First-principles data

formula, space group, system, functional, shortest B-Si distance [Å], shortest B-V distance [Å], distance of B from the nearest ideal Si site [Å]
hexagonal Si₂V, "P6₂22, #180", "Bᵢ, lowest-energy site, B coordinated by 4 Si and 4 V", r2SCAN meta-GGA, 1.95, 2.46, 1.66